{"compound": "Zn2SiO4", "space_group": "R-3", "expt.": "a = 13.94, c = 9.309 Å (willemite, phenacite type)", "method": "r²SCAN", "lattice constant a [Å]": 13.94, "lattice constant c [Å]": 9.288}
{"compound": "monoclinic Ga₅AlAs₂Sb₄", "space_group": "Pm", "system": "mercury dopant on an aluminum site, 1 of 4 replaced", "method": "r²SCAN", "lattice constant a [Å]": 7.350, "lattice constant b [Å]": 4.226, "lattice constant c [Å]": 10.40, "mean distance from the doped site to its 4 nearest neighbours [Å]": 2.689, "change in volume per atom [%]": 0.538}